Computed values

crystal  symmetry  system  method  remark  result
Zr3N  No. 167  (0001) biaxial strain, ε = -0.75%  DFT (PBEsol)  -  strain perpendicular to the (0001) plane 0.628 %
WMo2  P-3m1  -1% biaxial strain in the (0001) plane  PET-MAD-S 1.6 (machine-learned potential)  without LO-TO splitting  highest-frequency Γ mode without LO–TO splitting 203 cm^-1
SrAg4CaO4  No. 5  -  DFT (PBE)  -  density 5.474 g/cm³; mean NN distance 2.136 Å; cell parameter a 8.766 Å; length of lattice vector b 9.017 Å; c 6.473 Å; lattice angle β of the conventional cell 132.4 deg
Bi2Sb2Se3Te3  No. 6  -  hybrid DFT (HSE06)  -  calculated E_g (direct) 0.442 eV